DFT-HSE06 gives the Ru_{Co} defect in AlCo₂Si₂ [P3̄m1] (1 in 12) an average DOS within approximately ±0.4 eV of the Fermi level of 0.254 states/eV per atom.

DFT (LDA) predicts that an ultrathin sheet of ordered In₀.₅Ga₀.₅S₀.₅Te₀.₅ [R3m] (1 layer) has a harmonic mean of the directional hole effective masses of 0.199 m₀.

DFT-r2SCAN predicts that the V_{P}[0] defect (site 1 of 2) in ordered AlP₀.₆Sb₀.₄ [Imm2] (50-atom cell, from the pure elements) has a ΔE_f of 4.07 eV.

r2SCANh gives Li substituting for Si in SiO2 [I-42d] (6.25% Li) (remark: doubtful: the k-mesh, or the interpolation on it, may be too coarse) a calculated highest occupied to lowest unoccupied eigenvalue gap of 0.399 eV.